Computed values

ZnTl2SnP4 (I-42m)
functional: HSE06 hybrid DFT
density: 5.966 g/cm³
mean distance to the nearest neighbour: 2.476 Å
lattice constant a: 5.836 Å
lattice constant c: 11.71 Å
mean distance from Tl to its 4 nearest neighbours: 2.590 Å

BaCaSnF8 (Cm)
functional: r2SCAN meta-GGA
density: 4.229 g/cm³
mean distance to the nearest neighbour: 2.102 Å
lattice constant a: 10.26 Å
lattice constant b: 7.745 Å
lattice constant c: 4.707 Å
β of the conventional cell: 109.8 °

Fe6Co4NiPt (C2/m)
functional: GGA-PBEsol
density: 9.939 g/cm³
mean distance to the nearest neighbour: 2.433 Å
lattice constant a: 7.699 Å
lattice constant c: 6.028 Å
β of the conventional cell: 108.5 °
mean distance from the Pt site to its 12 nearest neighbours: 2.574 Å

CsIrS2 (R-3m)
functional: r2SCAN meta-GGA
density: 6.239 g/cm³
mean distance to the nearest neighbour: 2.616 Å
lattice constant a: 3.723 Å
lattice constant c: 25.90 Å
mean distance from the Cs site to its first shell of neighbours: 3.209 Å